First-principles data

Calculations on a-Al0.8Mg0.14Sr0.06Ox with r2SCAN with HSE06's shift (remark: a learned potential made the glass) yield a theoretical Tauc gap of 5.35 eV and a refractive index at 633 nm of 1.669.
Calculations on amorphous silicon aluminum oxynitride (Si0.93Al0.07O0.122N1.229) with r2SCAN with HSE06's shift (remark: a learned potential made the glass) yield a theoretical Tauc gap of 4.73 eV and a refractive index at 633 nm of 1.997.
With r2SCAN with HSE06's shift, we obtain for a-Sb0.4Se0.31Te0.29 (remark: a learned potential made the glass; this method failed a lab check: Tauc gap, between like materials) a theoretical Tauc gap of 0.907 eV.
Calculations on amorphous Ge20Si10Te70 with a learned potential yield a density of 4.985 g/cm³, a number density of 28.15 atoms/nm³ and a mean coordination of 2.67.
With r2SCAN with HSE06's shift, we obtain for a-Zn0.54Al0.31Ga0.15O1.23 (remark: a learned potential made the glass) a refractive index at 633 nm of 1.834.
Calculations on amorphous As35Ge23Se42 with r2SCAN (remark: a learned potential made the glass) yield a static dielectric constant of 11.7.
With r2SCAN with HSE06's shift, we obtain for amorphous Nb91Hf9 oxide (remark: a learned potential made the glass) a theoretical Tauc gap of 4.14 eV.
With r2SCAN with HSE06's shift, we obtain for a-Zn0.66W0.18Mg0.09Ga0.07O1.4 (remark: a learned potential made the glass) a refractive index at 633 nm of 1.960.
With r2SCAN, we obtain for amorphous Hf72Mg23Nb5 oxide (remark: a learned potential made the glass) a static dielectric constant of 18.0.
With HSE06, we obtain for a-Se0.39Ge0.35Si0.15Te0.11 (remark: a learned potential made the glass) a theoretical gap without tail states of 1.83 eV.
With r2SCAN+rVV10, we obtain for amorphous zinc gallium indium oxide (Ga/(Zn+Ga+In) = 0.3, In/(Zn+Ga+In) = 0.29) (remark: a learned potential made the glass) a density of 5.885 g/cm³, a Young's modulus of 96.6 GPa, a mean coordination of the cations of 4.66, a mean bond length of 2.016 Å and a formation energy of -1.76 eV/atom.
Calculations on a-Se0.55S0.19Ge0.15As0.11 with r2SCAN with HSE06's shift (remark: a learned potential made the glass; this method failed a lab check: Tauc gap, between like materials) yield a theoretical Tauc gap of 1.90 eV.
With r2SCAN, we obtain for amorphous Co76P24 (remark: a learned potential made the glass) a density of 7.982 g/cm³, a mean coordination of 11.8, a mean bond length of 2.474 Å and a formation energy of -0.152 eV/atom.
Calculations on a-Si0.47Al0.28Y0.25O1.73 with HSE06 (remark: a learned potential made the glass) yield a theoretical gap with tail states of 5.77 eV.
With r2SCAN+rVV10, we obtain for a-Hf0.6Sr0.21Ti0.1Zr0.09O1.79 (remark: a learned potential made the glass) a density of 7.384 g/cm³, a Young's modulus of 115 GPa, a mean coordination of the cations of 6.29, a mean bond length of 2.201 Å and a formation energy of -3.64 eV/atom.
With r2SCAN with HSE06's shift, we obtain for amorphous Zr77Y23 oxide (remark: a learned potential made the glass) a theoretical Tauc gap of 5.21 eV and a refractive index at 633 nm of 2.118.
With r2SCAN+rVV10, we obtain for a-Si0.69Ca0.18P0.13O1.88 (remark: a learned potential made the glass) a density of 2.464 g/cm³, a Young's modulus of 58.5 GPa, a mean coordination of the cations of 4.37, a mean bond length of 1.800 Å and a formation energy of -2.95 eV/atom.
Calculations on amorphous Si38C36H20O6 at 2.075 g/cm³ with r2SCAN+rVV10 (remark: a learned potential made the glass) yield a Young's modulus of 126 GPa, a mean bond length of 1.893 Å, a formation energy of -0.155 eV/atom and a pressure of -6.2 GPa.
Calculations on a-SiNH (atomic ratio Si:N:H = 44:17:39, 1.639 g/cm3) with r2SCAN+rVV10 (remark: a learned potential made the glass) yield a Young's modulus of 37.9 GPa, a mean coordination of 3.68, a mean bond length of 2.080 Å, a formation energy of -0.201 eV/atom and a pressure of -0.87 GPa.
With r2SCAN, we obtain for a-Te0.74Ge0.26 (remark: a learned potential made the glass) a static dielectric constant of 33.1.
With r2SCAN with HSE06's shift, we obtain for amorphous Ge22Sb21As18Te39 (remark: a learned potential made the glass) a refractive index at 1550 nm of 4.811.
Calculations on amorphous Si78Al22 oxynitride with 21% N with r2SCAN (remark: a learned potential made the glass) yield a static dielectric constant of 5.56.
Calculations on a-Si0.5P0.26Al0.24O2.01 with r2SCAN+rVV10 (remark: a learned potential made the glass) yield a density of 2.339 g/cm³, a Young's modulus of 61.0 GPa, a mean coordination of the cations of 4.05, a mean bond length of 1.630 Å and a formation energy of -2.83 eV/atom.
With r2SCAN+rVV10, we obtain for a-Zr0.52Ba0.48O1.52 (remark: a learned potential made the glass) a density of 5.268 g/cm³, a Young's modulus of 66.8 GPa, a mean coordination of the cations of 6.17, a mean bond length of 2.429 Å and a formation energy of -3.45 eV/atom.
Calculations on a-Se0.84Ge0.11Te0.05 with r2SCAN with HSE06's shift (remark: a learned potential made the glass) yield a refractive index at 1550 nm of 2.637.
With r2SCAN+rVV10, we obtain for amorphous Sn55Ga29Al16 oxide (remark: a learned potential made the glass) a density of 5.812 g/cm³, a Young's modulus of 133 GPa, a mean coordination of the cations of 5.35, a mean bond length of 1.991 Å and a formation energy of -2.01 eV/atom.
With r2SCAN+rVV10, we obtain for amorphous Hf64La18Ba11Al7 oxide (remark: a learned potential made the glass) a density of 7.770 g/cm³, a Young's modulus of 107 GPa, a mean coordination of the cations of 6.34, a mean bond length of 2.260 Å and a formation energy of -3.68 eV/atom.
With r2SCAN+rVV10, we obtain for melt-quenched amorphous Si0.81La0.14Al0.05O1.41N0.33 (remark: a learned potential made the glass) a density of 3.225 g/cm³, a Young's modulus of 100 GPa, a mean coordination of the cations of 4.43, a mean bond length of 1.866 Å and a formation energy of -2.69 eV/atom.
With a learned potential, we obtain for amorphous Al50Si50 oxide a density of 2.465 g/cm³, a number density of 73.51 atoms/nm³ and a mean coordination of the cations of 4.15.
With a learned potential, we obtain for a-Al0.5Si0.38La0.12O1.69 a density of 3.102 g/cm³, a number density of 74.03 atoms/nm³ and a mean coordination of the cations of 4.531.
With r2SCAN, we obtain for amorphous In50Zn30Ga20 oxide (remark: a learned potential made the glass) a static dielectric constant of 15.1.
Calculations on amorphous Ge44Sb14Te24Se18 with r2SCAN with HSE06's shift (remark: a learned potential made the glass; this method failed a lab check: Tauc gap, between like materials) yield a theoretical Tauc gap of 0.380 eV.